Calculations on NbV2Mn6 (space group Fmmm) with r2SCAN meta-GGA yield a largest site-resolved magnetic moment of 3.42 Bohr magnetons, a saturation magnetisation μ_0M_s of 0.00 T and a modulus of the electron spin polarization P(EF) of 0.00 %.